{"compound": "AuBi3", "space_group": "P21/m", "method": "r²SCAN+rVV10", "interband imaginary permittivity ε″ at 3 eV": 13, "interband imaginary permittivity ε″ at 5 eV": 3.6}
{"compound": "Na2Zn3SnAs4", "space_group": "Cm", "method": "DFT (r2SCAN)", "E_f [eV atom⁻¹]": -0.41}
{"compound": "BiGeSbO6", "space_group": "P-31c", "method": "DFT (r2SCAN)", "electron effective mass [m0]": 0.44}
{"compound": "YAgSn2S4", "space_group": "P2/m", "method": "DFT (r2SCAN)", "modulus of elasticity in shear [GPa]": 27.2, "Young's modulus of elasticity [GPa]": 71.8, "Poisson's ratio ν": 0.32, "density [g cm⁻³]": 5.05, "bulk modulus under hydrostatic loading [GPa]": 65.7, "elastic anisotropy index Aᵁ": 0.73}